| Compound | Space group | System | Method | Remark | Result |
|---|---|---|---|---|---|
| Ba28In24OSe19 | Cm | - | r2SCAN+rVV10 | - | mass density 5.54 g/cc; E_hull (compound itself excluded from the hull) 39 meV atom⁻¹; atomization energy per atom 4.06 eV atom⁻¹; DOS at the Fermi level 0.15 per eV per atom |
| Y7As3Se6 | R-3 | - | r2SCAN | - | volume per atom 27.4 Å³/atom |
| chalcostibite CuSbS2 | Pnma | - | r2SCAN+D4 | - | shear modulus G 31 GPa; elastic modulus (E) 77 GPa |
| BaRu2B2 | I4/mmm | face: (0 0 1) | r2SCAN | - | area fraction of {001} facets in the Wulff shape 40 % |
| δ-Ni2Al3 (01-12) surface | P-3m1 | nonmagnetic calculation | r2SCAN | - | E_vac − E_F 4.76 eV |
| Sr3Al10Si2 (10-2) surface | C2/m | - | r2SCAN | - | E_vac − E_F 3.81 eV |
| Li2HoYTe4 | P-3m1 | - | r2SCAN+rVV10 | - | formation energy from the elements -1.53 eV atom⁻¹ |
| BaCu2O4 | P4/mnc | - | r2SCAN+rVV10 | - | bulk modulus 67 GPa |
| ErNi6Pt24Pb | P4/mmm | - | r2SCAN | - | volume per atom 15.1 Å³/atom |
| KC2Sb | Cmcm | dilute O impurity | r2SCAN | - | E_sol(O_C) 3.32 eV; heat of solution of oxygen on the carbon sublattice at the solubility limit 6.41 eV; volume change per O atom substituting for C 0.4 Å3 |
| RbBa2La18Cu32Au6 | R-3m | - | r2SCAN | - | mass density 7.38 g/cc; atomization energy per atom 4.04 eV atom⁻¹; DOS at the Fermi level 0.642 per eV per atom |
| NbV3O10 | P-4m2 | - | r2SCAN+rVV10 | - | magnetic moment 0.00 Bohr magnetons per atom |
| Sr2IrTaO6 (11-2) surface | P2_1/c | - | r2SCAN | - | specific surface energy 1.61 J m-2 |
| Tl2Ba2Te3 | I2_13 | - | r2SCAN+rVV10 | - | formation energy from the elements -1.26 eV atom⁻¹ |
| LiGdHg10Se4S8 (11-1) surface | Pc | - | r2SCAN+rVV10 | perhaps lowered by a distortion | specific surface energy 0.42 J m-2 |
| Y2Mg7OsAu8Sn9 | Imm2 | - | PBEsol | - | volume per atom 22.6 Å³/atom |